CuGaSe2:Zn ([Zn] = 10^19 cm⁻³, growth temperature 850 °C, anion share 1, Cu share 1) / VASP (PBEsol) / acceptor level above the valence band maximum: 0.0408 eV / log₁₀(compensating charge density/cm⁻³): 19.69 / solute supersaturation Δμ: -0.641 eV
4H-SiC, doped with 10^19.85 cm⁻³ Al, grown at 2000 °C with anion share 1 / HSE06 with charged-cell correction / acceptor level above the valence band maximum: 0.213 eV